Calculated properties

With DFT (PBEsol), we obtain for CuAl3 in R-3m a C13 of 85.26 GPa, a C33 of 157.7 GPa, a C44 of 53.07 GPa, a νH of 0.324, a speed of sound (longitudinal, polycrystalline) of 6.074 km/s and a polycrystalline transverse sound velocity of 3.102 km/s.